Simulation summary

crystal, space group, theory, remark, result
strontium platinum gallium germanide (Sr2Pt2GaGe), P4mm, SevenNet-l3i5 (machine-learned potential), doubtful: it relaxed to a cell whose proportions differ from the given one's by over 8%, bulk modulus 36 GPa
Sc-Pb compound ScPb, P21/m, r2SCAN+SOC, -, volume 25 Å³ per atom